Computed values

Crystal & Space group & Functional & Remark & Result \\
\hline
cubic SiAs$_{4}$Se$_{8}$ & F-43m & ensemble Monte Carlo (on r2SCAN's valleys corrected by HSE06) & with imaginary phonons left out & relative decrease in electron velocity between the peak-velocity field and twice that field 16 %; maximum electron drift velocity 0.86 10⁷ cm/s; electric field to reach 90% of the maximum electron drift velocity 31 kV/cm; Monte Carlo electron mobility along the field 370 cm² V⁻¹ s⁻¹; average electron energy at 100 kV/cm 0.311 eV; mean electron velocity over the first 50 nm of travel (E = 100 kV/cm) 1.21 10⁷ cm/s \\
tetragonal AgCd$_{2}$GaS$_{4}$ & I-42m & ensemble Monte Carlo (on r2SCAN's valleys corrected by HSE06) & - & relative decrease in electron velocity between the peak-velocity field and twice that field 32 %; maximum electron drift velocity 1.91 10⁷ cm/s; mean electron velocity over the first 50 nm of travel (E = 100 kV/cm) 2.46 10⁷ cm/s; electron drift velocity under an applied field of 100 kV/cm 1.46 10⁷ cm/s \\
tetragonal bismuth copper selenium oxide & P4/nmm & ensemble Monte Carlo (on r2SCAN's valleys corrected by HSE06) & - & relative decrease in electron velocity between the peak-velocity field and twice that field 23 %; maximum electron drift velocity 1.36 10⁷ cm/s; electric field to reach 90% of the maximum electron drift velocity 54 kV/cm; Monte Carlo electron mobility along the field 320 cm² V⁻¹ s⁻¹; field E$_{peak}$ of maximum electron drift velocity 78 kV/cm; average electron energy at 100 kV/cm 0.311 eV \\
Ruddlesden-Popper Ba2SnO4 & I4/mmm & ensemble Monte Carlo (on r2SCAN's valleys corrected by HSE06) & - & relative decrease in electron velocity between the peak-velocity field and twice that field 18 %; maximum electron drift velocity 1.67 10⁷ cm/s; electric field to reach 90% of the maximum electron drift velocity 440 kV/cm; Monte Carlo electron mobility along the field 81 cm² V⁻¹ s⁻¹; average electron energy at 300 kV/cm 0.082 eV; mean electron velocity over the first 50 nm of travel (E = 300 kV/cm) 1.19 10⁷ cm/s \\
tetragonal BiSnO$_{2}$Br & I4mm & ensemble Monte Carlo (on r2SCAN's valleys corrected by HSE06) & - & relative decrease in electron velocity between the peak-velocity field and twice that field 36 %; maximum electron drift velocity 1.76 10⁷ cm/s; electric field to reach 90% of the maximum electron drift velocity 150 kV/cm; Monte Carlo electron mobility along the field 180 cm² V⁻¹ s⁻¹; field E$_{peak}$ of maximum electron drift velocity 210 kV/cm; average electron energy at 100 kV/cm 0.073 eV \\
tetragonal AgCd$_{2}$AlS$_{4}$ & I-42m & ensemble Monte Carlo (on r2SCAN's valleys corrected by HSE06) & - & relative decrease in electron velocity between the peak-velocity field and twice that field 30 %; maximum electron drift velocity 1.83 10⁷ cm/s; mean electron velocity over the first 50 nm of travel (E = 100 kV/cm) 1.92 10⁷ cm/s; electron drift velocity under an applied field of 100 kV/cm 1.76 10⁷ cm/s \\
MgCdTe2 & P-4m2 & ensemble Monte Carlo (on r2SCAN's valleys corrected by HSE06) & - & relative decrease in electron velocity between the peak-velocity field and twice that field 23 %; maximum electron drift velocity 1.44 10⁷ cm/s; electric field to reach 90% of the maximum electron drift velocity 23 kV/cm; Monte Carlo electron mobility along the field 610 cm² V⁻¹ s⁻¹; field E$_{peak}$ of maximum electron drift velocity 31 kV/cm; average electron energy at 100 kV/cm 0.784 eV \\
α′-digallium trisulfide & Cc & ensemble Monte Carlo (on r2SCAN's valleys corrected by HSE06) & - & relative decrease in electron velocity between the peak-velocity field and twice that field 36 %; maximum electron drift velocity 1.39 10⁷ cm/s; electric field to reach 90% of the maximum electron drift velocity 60 kV/cm; Monte Carlo electron mobility along the field 270 cm² V⁻¹ s⁻¹; field E$_{peak}$ of maximum electron drift velocity 81 kV/cm; average electron energy at 100 kV/cm 0.238 eV \\